1. V2BC in Amm2: r²SCAN ΔEf -0.62 eV atom⁻¹
2. Sn2Pb3S3Se2 in R-3m: r2SCAN+SOC ΔEf -0.50 eV atom⁻¹
3. PdRhIn2 in P4/mmm: vdW-DF-cx ΔEf -0.40 eV atom⁻¹
4. Ag6Si in C2/m: DFT-LDA (remark: doubtful: it includes the strain energy of another functional's geometry) ΔEf 0.09 eV atom⁻¹
5. In3Al2N2P3 in R3m: r²SCAN ΔEf -0.37 eV atom⁻¹
6. Sc2GeSb2Te7 in P-3m1: SCAN+rVV10 ΔEf -0.57 eV atom⁻¹
7. InWN3 in P2_1/m: HSE (remark: doubtful: it includes the strain energy of another functional's geometry) ΔEf -0.01 eV atom⁻¹
8. ScHfTi2N4 in P2/m: GGA-PBEsol ΔEf -1.96 eV atom⁻¹